Simulation summary

crystal & system & method & remark & harmonic wavenumber [cm-1] \\
\hline
(101) surface of α-cristobalite SiO₂ with 4.9 Q³ silanols/nm² & band of the Hf-O stretch of OH bonded to Hf (the higher in wavenumber of 2 such; one mode per cell) at the reacting site before the step Hf-O-H* + SiMe3(NMe2) → Hf-O-SiMe3* + HNMe2 (earlier: HfCl4 binds at O-H and loses Cl as HCl, then H2O replaces the grafted group's Cl with OH, releasing HCl (three times)), simulation cell of 1.6 nm² & DFT-PBEsol & such values missed their lab check in r2SCAN+rVV10; less sure, as it couples to atoms that were held & 695 \\